{"formula": "a free-standing (111) film of 5 cation layers cut from polar orthorhombic (Pca21) HfO2", "case": "polar axis c, at -1.5% biaxial strain, bare", "xc": "r2SCAN+rVV10", "remark": "not checked against measurements", "interlayer spacing between cation layers 1 and 2 (numbered from the positively polarized surface) [Å]": 2.990, "interlayer spacing between cation layers 2 and 3 (numbered from the positively polarized surface) [Å]": 3.001, "interlayer spacing between cation layers 3 and 4 (numbered from the positively polarized surface) [Å]": 3.003, "interlayer spacing between cation layers 4 and 5 (numbered from the positively polarized surface) [Å]": 2.991}
{"formula": "free-standing ZrO2 slab (parent phase: polar orthorhombic Pca21, orientation: (111), cation layers: 5)", "case": "biaxially strained by +3%, positive and negative faces capped with OH⁻ and H⁺ respectively, 1 of each per 49 Å² cell, polar axis [001]", "xc": "r2SCAN+rVV10", "remark": "not checked against measurements", "interlayer spacing between cation layers 1 and 2 (numbered from the positively polarized surface) [Å]": 2.883, "interlayer spacing between cation layers 2 and 3 (numbered from the positively polarized surface) [Å]": 2.889, "interlayer spacing between cation layers 3 and 4 (numbered from the positively polarized surface) [Å]": 2.893, "interlayer spacing between cation layers 4 and 5 (numbered from the positively polarized surface) [Å]": 2.880}